Computed values

crystal  system  functional  remark  harmonic wavenumber (intensity-weighted mean) [cm-1]
(101)-oriented alpha-cristobalite SiO2 with 4.9 Q3 Si-OH surface sites per nm²  band of the O-H stretch of weakly hydrogen-bonded OH bonded to Si (the higher in wavenumber of 2 such; 3 modes per cell) at the reacting site before the step O-H* + MoOCl4 → O-MoOCl3* + HCl, supercell cross-section 1.6 nm²  rev-vdW-DF2  such values missed their lab check in r2SCAN+rVV10  3621